Computed values

compound	space group	theory	density of states N(E) averaged over approximately EF ± 0.2 eV [states/eV per atom]	largest atomic spin magnetic moment [Bohr magnetons]	maximum absolute local orbital moment [Bohr magnetons]
MnPb	No. 198	PBEsol+SOC	0.948	3.750	0.051